formula	case	theory	largest chlorine–niobium–nitrogen bond angle [deg]
gaseous NbCl4(NEtMe)⁻	doublet, anion of: tetrachloro(ethylmethylamido)niobium	ωB97X-D3(BJ)	107